Computed values

Task: estimate the hybrid DFT (HSE06) result for Ta2MnFeRu4 [I4/mmm].
Answer: calculated bandgap 0.00 eV

Task: estimate the hybrid DFT (HSE06) result for BaSrCuZn [R3m].
Answer: calculated bandgap 0.00 eV

Task: estimate the vdW-DF2 result for ordered Ga1.5Al0.5Se0.5Te0.5S2 [Cm].
Answer: calculated bandgap 0.00 eV

Q: What does HSE12+SOC give for V2Pd [Fd-3m]?
A: The calculated bandgap is 0.00 eV.